Computed values

[N12] cubic Cs₂SeI₆ in #225: shear modulus (Hill average) = 4.38 GPa, Young's modulus (Hill average) = 10.95 GPa, elastic constant C11 = 11.66 GPa, elastic constant C12 = 5.13 GPa, elastic constant C44 = 5.32 GPa
[MACE-MPA-0 (machine-learned potential)] rhombohedral Ti₇Rh₆ in #166: shear modulus (Hill average) = 54.37 GPa, Young's modulus (Hill average) = 147.5 GPa, elastic constant C11 = 266.8 GPa, elastic constant C12 = 100.1 GPa, elastic constant C13 = 136.7 GPa, elastic constant C33 = 259.8 GPa
[MACE-MPA-0 (machine-learned potential)] orthorhombic Mn₅PtCo₆ in #65: shear modulus (Hill average) = 71.42 GPa, Young's modulus (Hill average) = 188.3 GPa, Poisson's ratio (Hill average) = 0.319, longitudinal speed of sound in a polycrystal = 5.350 km/s, transverse speed of sound in a polycrystal = 2.760 km/s, elastic Debye temperature = 400.2 K
[MACE-MPA-0 (machine-learned potential)] ZrNbZn6 in Cmmm, Cmmm order: shear modulus (Hill average) = 76.19 GPa, Young's modulus (Hill average) = 194.0 GPa, highest zone-centre vibration of the computed cell = 217.4 cm⁻¹, energy relative to the P4/mmm order = 0.421 meV/atom, Poisson's ratio (Hill average) = 0.273, longitudinal speed of sound in a polycrystal = 5.722 km/s
[PET-OMat-S (machine-learned potential)] tetragonal Ti₄CrNi₃ in #123: shear modulus (Hill average) = 32.32 GPa, Young's modulus (Hill average) = 90.43 GPa, elastic constant C11 = 181.0 GPa, elastic constant C12 = 131.4 GPa, elastic constant C13 = 138.1 GPa, elastic constant C33 = 167.2 GPa
[PBEsol] antiperovskite Sr3SnO in Pm-3m: shear modulus (Hill average) = 38.91 GPa, Young's modulus (Hill average) = 92.22 GPa, elastic constant C11 = 96.12 GPa, elastic constant C12 = 25.16 GPa, elastic constant C44 = 41.38 GPa, Poisson's ratio (Hill average) = 0.185
[PBEsol] rock-salt LaN: shear modulus (Hill average) = 68.49 GPa, Young's modulus (Hill average) = 174.5 GPa, elastic constant C11 = 217.9 GPa, elastic constant C12 = 84.11 GPa, elastic constant C44 = 69.57 GPa, Poisson's ratio (Hill average) = 0.274
[PET-OMAD-S (machine-learned potential)] Ag4WO5 in I4/m: shear modulus (Hill average) = 39.99 GPa, Young's modulus (Hill average) = 102.8 GPa, elastic constant C11 = 99.90 GPa, elastic constant C12 = 36.57 GPa, elastic constant C13 = 57.23 GPa, elastic constant C33 = 324.6 GPa